Formula	Symmetry	Method	Result
Ca₂RhPt₃Sb₄	P4̄m2	r²SCAN	worst-axis ρ_0λ 32.6 ×10⁻¹⁶ Ω m²
BaCuGa	P1̄	r2SCAN+rVV10	worst-axis ρ_0λ 48.2 ×10⁻¹⁶ Ω m²; spin polarisation of the current -9 %
LaNb₂Ir₂	I4/mmm	r²SCAN	worst-axis ρ_0λ 20.6 ×10⁻¹⁶ Ω m²
Ba6PdPtAu2	R3	r²SCAN	worst-axis ρ_0λ 66.0 ×10⁻¹⁶ Ω m²
Mg2NiRuSb2	Ibam	r²SCAN	worst-axis ρ_0λ 26.2 ×10⁻¹⁶ Ω m²
FeB-type HfB	Pnma	r²SCAN	worst-axis ρ_0λ 18.5 ×10⁻¹⁶ Ω m²
NbCrFe	Amm2	r²SCAN	worst-axis ρ_0λ 23.9 ×10⁻¹⁶ Ω m²; spin polarisation of the current -1 %
Y6IrSn2	P-62m	r²SCAN	worst-axis ρ_0λ 46.7 ×10⁻¹⁶ Ω m²; spin polarisation of the current 37 %
Ni₈PtP₂	Cm	r²SCAN	worst-axis ρ_0λ 22.9 ×10⁻¹⁶ Ω m²
La₃CoIn	C2/m	r²SCAN	worst-axis ρ_0λ 30.8 ×10⁻¹⁶ Ω m²
LaMgCu₂Ge₂	P3̄m1	r²SCAN	worst-axis ρ_0λ 17.4 ×10⁻¹⁶ Ω m²
AmPd₂Au₃	P6/mmm	r²SCAN	worst-axis ρ_0λ 25.2 ×10⁻¹⁶ Ω m²
Sr₄Ti₄O₁₁	Pmm2	r2SCAN+U	worst-axis ρ_0λ 42.9 ×10⁻¹⁶ Ω m²; spin polarisation of the current 90 %
Zr3Ti3NiAs2	P-62m	r²SCAN	worst-axis ρ_0λ 38.2 ×10⁻¹⁶ Ω m²
Rh₂PtGe₄	C2/m	r²SCAN	worst-axis ρ_0λ 29.2 ×10⁻¹⁶ Ω m²
Sc₂IrSi	P2₁/m	r²SCAN	worst-axis ρ_0λ 44.8 ×10⁻¹⁶ Ω m²
BaBi₂O₅	Cmcm	r²SCAN	worst-axis ρ_0λ 945 ×10⁻¹⁶ Ω m²
CaLa3Zn3	Cmmm	r²SCAN	worst-axis ρ_0λ 44.3 ×10⁻¹⁶ Ω m²
Ca₂ScIr₄Ge₃	P4̄m2	r²SCAN	worst-axis ρ_0λ 32.9 ×10⁻¹⁶ Ω m²
Pd₂AgAu	I4/mmm	r²SCAN	worst-axis ρ_0λ 12.1 ×10⁻¹⁶ Ω m²
Fe₅Co	P2/m	r²SCAN	worst-axis ρ_0λ 10.1 ×10⁻¹⁶ Ω m²; spin polarisation of the current 59 %
Y₂RhIrSi₄	Amm2	r²SCAN	worst-axis ρ_0λ 40.1 ×10⁻¹⁶ Ω m²
TaPd₆Cu₃	P2₁/m	r²SCAN	worst-axis ρ_0λ 32.5 ×10⁻¹⁶ Ω m²
Sr₂YMg₉	R3̄m	r²SCAN	worst-axis ρ_0λ 18.1 ×10⁻¹⁶ Ω m²
La₆RuBi₂	P6̄2m	r2SCAN+rVV10	worst-axis ρ_0λ 48.7 ×10⁻¹⁶ Ω m²; spin polarisation of the current 4 %
Y2Co5Si4	Fmmm	r²SCAN	worst-axis ρ_0λ 27.2 ×10⁻¹⁶ Ω m²
Mg₂Rh₄Pt₂B	I4/mmm	r²SCAN	worst-axis ρ_0λ 9.42 ×10⁻¹⁶ Ω m²
MgRu2As2	I4/mmm	r²SCAN	worst-axis ρ_0λ 21.2 ×10⁻¹⁶ Ω m²
ZrCrP	I4/mmm	r²SCAN	worst-axis ρ_0λ 19.9 ×10⁻¹⁶ Ω m²
CaYSi4	I-4m2	r²SCAN	worst-axis ρ_0λ 29.1 ×10⁻¹⁶ Ω m²
Sc₂NiSe	Cmcm	r²SCAN	worst-axis ρ_0λ 68.7 ×10⁻¹⁶ Ω m²
NbIr	Pmma	r²SCAN	worst-axis ρ_0λ 11.4 ×10⁻¹⁶ Ω m²